Ta<sub>4</sub>InC<sub>3</sub> in #194 / r²SCAN / ε″ (interband, 3 eV) 16 / ε″ (interband, 5 eV) 10
Fe<sub>3</sub>Rh<sub>2</sub> in #123 / r²SCAN / ε″ (interband, 3 eV) 21 / ε″ (interband, 5 eV) 6.4
La<sub>2</sub>Pt<sub>4</sub>CuSb<sub>3</sub> in #115 / r²SCAN / ε″ (interband, 3 eV) 11 / ε″ (interband, 5 eV) 7.9
FeNi<sub>6</sub>Cu in #187 / r²SCAN / ε″ (interband, 3 eV) 12 / ε″ (interband, 5 eV) 5.3
CaNi<sub>2</sub>AsP in #107 / r²SCAN / ε″ (interband, 3 eV) 6.7 / ε″ (interband, 5 eV) 6.7
Sr<sub>2</sub>Cu<sub>5</sub>Al<sub>5</sub> in #47 / r²SCAN / ε″ (interband, 0.5 eV) 85 / ε″ (interband, 0.75 eV) 31 / ε″ (interband, 1 eV) 12 / ε″ (interband, 1.25 eV) 14 / ε″ (interband, 1.5 eV) 18 / ε″ (interband, 2 eV) 20
ScZnGaGe in #47 / r²SCAN / ε″ (interband, 3 eV) 14 / ε″ (interband, 5 eV) 10
Pd<sub>6</sub>GeAs<sub>2</sub> in #189 / r²SCAN / ε″ (interband, 3 eV) 13 / ε″ (interband, 5 eV) 6.9
Pt<sub>8</sub>Ga<sub>2</sub>As in #123 / r²SCAN / ε″ (interband, 0.5 eV) 22 / ε″ (interband, 0.75 eV) 18 / ε″ (interband, 1 eV) 22 / ε″ (interband, 1.25 eV) 41 / ε″ (interband, 1.5 eV) 48 / ε″ (interband, 2 eV) 44
PtSc<sub>6</sub>Se<sub>3</sub>S<sub>2</sub> in #12 / r²SCAN / ε″ (interband, 0.5 eV) 60 / ε″ (interband, 0.75 eV) 34 / ε″ (interband, 1 eV) 27 / ε″ (interband, 1.25 eV) 17 / ε″ (interband, 1.5 eV) 10 / ε″ (interband, 2 eV) 7.6
Zr<sub>2</sub>Ru<sub>3</sub>Ga<sub>2</sub> in #12 / r²SCAN / ε″ (interband, 3 eV) 21 / ε″ (interband, 5 eV) 12
La<sub>2</sub>Ir<sub>7</sub> in #166 / r²SCAN / ε″ (interband, 3 eV) 16 / ε″ (interband, 5 eV) 9.3
Hf<sub>2</sub>ZnAl<sub>5</sub> in #55 / r²SCAN / ε″ (interband, 3 eV) 17 / ε″ (interband, 5 eV) 12
Ba<sub>2</sub>Pt<sub>4</sub>Ga<sub>3</sub>Si in #115 / r²SCAN / ε″ (interband, 0.5 eV) 70 / ε″ (interband, 0.75 eV) 36 / ε″ (interband, 1 eV) 41 / ε″ (interband, 1.25 eV) 30 / ε″ (interband, 1.5 eV) 21 / ε″ (interband, 2 eV) 14
Fe<sub>4</sub>Pd<sub>5</sub>Au in #123 / r²SCAN / ε″ (interband, 3 eV) 13 / ε″ (interband, 5 eV) 5.7
Ca<sub>3</sub>MgPt<sub>3</sub> in #63 / r²SCAN / ε″ (interband, 0.5 eV) 48 / ε″ (interband, 0.75 eV) 34 / ε″ (interband, 1 eV) 32 / ε″ (interband, 1.25 eV) 23 / ε″ (interband, 1.5 eV) 14 / ε″ (interband, 2 eV) 11
Y<sub>8</sub>Sn<sub>3</sub>Te<sub>4</sub>S in #166 / r2SCAN+rVV10 / ε″ (interband, 3 eV) 7.7 / ε″ (interband, 5 eV) 8.0
Ba<sub>4</sub>BiBr<sub>3</sub> in #65 / r2SCAN+rVV10 / ε″ (interband, 0.5 eV) 13 / ε″ (interband, 0.75 eV) 3.4 / ε″ (interband, 1 eV) 1.3 / ε″ (interband, 1.25 eV) 1.1 / ε″ (interband, 1.5 eV) 1.3 / ε″ (interband, 2 eV) 1.8
Ca<sub>4</sub>Au<sub>2</sub>Bi<sub>5</sub> in #10 / r2SCAN+rVV10 / ε″ (interband, 0.5 eV) 41 / ε″ (interband, 0.75 eV) 36 / ε″ (interband, 1 eV) 26 / ε″ (interband, 1.25 eV) 23 / ε″ (interband, 1.5 eV) 20 / ε″ (interband, 2 eV) 12
B-phase VO<sub>2</sub> / r2SCAN+U / ε″ (interband, 0.5 eV) 3.7 / ε″ (interband, 0.75 eV) 4.1 / ε″ (interband, 1 eV) 8.3 / ε″ (interband, 1.25 eV) 4.1 / ε″ (interband, 1.5 eV) 3.0 / ε″ (interband, 2 eV) 3.0
Zr<sub>8</sub>Te<sub>2</sub>S in #12 / r²SCAN / ε″ (interband, 3 eV) 15 / ε″ (interband, 5 eV) 8.7
TiCuGa in P63/mmc / r²SCAN / ε″ (interband, 3 eV) 11 / ε″ (interband, 5 eV) 18
Ni2Ge in P-1 / r²SCAN / ε″ (interband, 0.5 eV) 56 / ε″ (interband, 0.75 eV) 51 / ε″ (interband, 1 eV) 40 / ε″ (interband, 1.25 eV) 33 / ε″ (interband, 1.5 eV) 26 / ε″ (interband, 2 eV) 16
Ge<sub>4</sub>SbTe<sub>5</sub> in #71 / r2SCAN+rVV10 / ε″ (interband, 3 eV) 8.7 / ε″ (interband, 5 eV) 1.3
Ba<sub>3</sub>Mg<sub>7</sub>Pt<sub>4</sub> in #12 / r²SCAN / ε″ (interband, 0.5 eV) 82 / ε″ (interband, 0.75 eV) 49 / ε″ (interband, 1 eV) 35 / ε″ (interband, 1.25 eV) 27 / ε″ (interband, 1.5 eV) 21 / ε″ (interband, 2 eV) 14
Tm<sub>2</sub>Ni<sub>2</sub>Sn in #127 / r²SCAN / ε″ (interband, 3 eV) 13 / ε″ (interband, 5 eV) 7.0
BaYAuSi3 in Fmmm / r²SCAN / ε″ (interband, 3 eV) 12 / ε″ (interband, 5 eV) 8.2
Ti<sub>2</sub>Co<sub>3</sub>Zn in #123 / r²SCAN / ε″ (interband, 3 eV) 24 / ε″ (interband, 5 eV) 10
Hf<sub>4</sub>Zn<sub>2</sub>Al<sub>5</sub> in #10 / r²SCAN / ε″ (interband, 3 eV) 16 / ε″ (interband, 5 eV) 11
SrMg<sub>2</sub>In<sub>6</sub> in #71 / r²SCAN / ε″ (interband, 0.5 eV) 38 / ε″ (interband, 0.75 eV) 27 / ε″ (interband, 1 eV) 24 / ε″ (interband, 1.25 eV) 30 / ε″ (interband, 1.5 eV) 41 / ε″ (interband, 2 eV) 30
Sc6AgAl5 in Cmmm / r²SCAN / ε″ (interband, 3 eV) 12 / ε″ (interband, 5 eV) 6.5
YIrAs in #189 / r²SCAN / ε″ (interband, 0.5 eV) 30 / ε″ (interband, 0.75 eV) 36 / ε″ (interband, 1 eV) 27 / ε″ (interband, 1.25 eV) 16 / ε″ (interband, 1.5 eV) 19 / ε″ (interband, 2 eV) 16